F impurity at the hcp Ru (11-22)[1-100] symmetric tilt GB, 1.06 at/nm² of solute
functional: GGA-PBEsol
remark: the same calculation in r2SCAN missed its lab check
segregation energy from its most stable site in bulk Ru (negative if bound) (most stable site): -0.99 eV

C diffusion along the coincidence interface of Ru(0001) with Ti-terminated TiN(111), matched at 16:13 surface cells, rotated by 13.9°, TiN strained by 0.3% and 0.3%
functional: RPBE
remark: the same calculation in r2SCAN missed its lab check; an idealized interface
segregation energy from its most stable site in bulk Ru (negative if bound): -1.81 eV